Computed values

crystal & symmetry & method & distance to the next valence band [eV] \\
\hline
monoclinic BaGaSbO5 & C2/c, No. 15 & r²SCAN & 0.10 \\
triclinic C17H14N2O4 & P-1, No. 2 & r2SCAN+rVV10 & 0.06 \\
monoclinic C8H10N8O2 & P21/c, No. 14 & r2SCAN+rVV10 & 0.00 \\
Ba3Ga2As4 & C2/c & r2SCAN+rVV10 & 0.20 \\
SmScSe3 & Cmcm & r²SCAN & 0.22 \\
monoclinic MgBe2Br6 & C2/c, No. 15 & r2SCAN+rVV10 & 0.00 \\
monoclinic LaTa2O5N & P21, No. 4 & r²SCAN & 0.00 \\
trigonal Cs3RbAu2H6 & P-3m1, No. 164 & r2SCAN+rVV10 & 0.38 \\